Compound & Space group & Functional & Net moment [μB per atom] \\
\hline
Ba1 O6 Ti1 V2 & Cmc2_1 & r2SCAN+U & 0.00 \\
Au3 Ba3 In1 O6 & R-3m & DFT-r2SCAN & 0.00 \\